At the DFT-r2SCAN level, a Zn atom (bonded to 5 O; to 4 O without the defect; 3.48 Å from the defect) at an O vacancy (charge +2; the missing O was bonded to 1 Ga and 2 Zn; nearest metals Zn at 2.1 Å, Zn at 3.1 Å, Zn at 3.3 Å, Zn at 3.4 Å and In at 3.4 Å) in underdense amorphous InGaZnO4 of density 5.24 g/cm³ (remark: not checked against measurements; a learned potential made the glass; includes a lasting rearrangement of the glass; without the cell's charged background, about 0.2 eV higher per unit of positive charge; with the core hole its sign may differ) shows an initial-state Zn 1s core-level binding energy shift relative to the Zn average in the defect-free film of 0.26 eV and an initial-state contribution to the Zn 1s binding energy shift, referenced to the same atom with no defect present of -0.26 eV.